Computed values

Compound  Space group  Case  Theory  Electron band mass [mₑ]
CaGa2O4  Pna21  -  HSE06 with spin-orbit coupling where it matters  0.38
ordered Sr$_4$Sb$_2$Se$_{0.5}$S$_{0.5}$  I-4, No. 82  carriers: both  HSE06 with spin-orbit coupling where it matters  0.36